In4PAs3 (R3m), neutral In vacancy (site 4 of 4), 32-atom cell, from the pure elements | DFT (PBEsol) (remark: doubtful) | defect formation energy: 3.14 eV